Computed values

| Formula | Symmetry | System | Method | Remark | Result |
|---|---|---|---|---|---|
| beta-Si3N4 | P63/m | interstitial Rh, in its lowest form at each charge | r2SCAN meta-GGA | not checked against measurements | lowest principal elastic dipole moment at charge -1 and E_F = E_v (positive sign: defect expands the lattice) -0.4 eV; middle eigenvalue of the elastic dipole tensor, charge state -1, E_F at the valence band maximum (positive for lattice expansion) 1.8 eV; largest elastic dipole eigenvalue at charge -1, Fermi energy at the valence-band maximum (positive if the lattice expands) 13.5 eV |
| initially bare bixbyite In2O3(111), after adsorbing 3.4 HCl per nm² | - | 1.78 nm² cell | RPBE//r2SCAN+rVV10 | - | E_vac(modified) − E_vac(unmodified), each relative to the potential deep in the slab 0.58 eV |
| OsSi (osmium monosilicide) | Pm-3m | Cl-for-Si substitution | r2SCAN meta-GGA | - | defect relaxation volume (216-site supercell) 4.7 Å^3; nearest defect atom–Os distance 2.63 Å; Bader charge of the Cl defect atom -0.49 e |
| gas-phase reaction InMe2(tBu) → InHMe2 + Me2C=CH2 | - | - | PBE0-D3(BJ) | not checked against measurements | ΔH_rxn at 298 K 76.7 kJ/mol; reaction entropy at a temperature of 298 K and a pressure of 1 bar 148 J/(mol K) |